First-principles data

ZrN (Fm-3m, No. 225), sheared along [1-10] on the (110) plane with hydrostatic pressure held at 8 GPa, remaining stresses relaxed, stress and strain referenced to the hydrostatically compressed crystal
functional: r²SCAN
bond distance r_Zr–N (bond with the largest elongation, shear strain 0%): 2.271 Å
bond distance r_Zr–N (bond with the largest elongation, shear strain 1.4%): 2.288 Å
bond distance r_Zr–N (bond with the largest elongation, shear strain 3.5%): 2.314 Å
bond distance r_Zr–N (bond with the largest elongation, shear strain 7%): 2.361 Å
bond distance r_Zr–N (bond with the largest elongation, shear strain 10.5%): 2.414 Å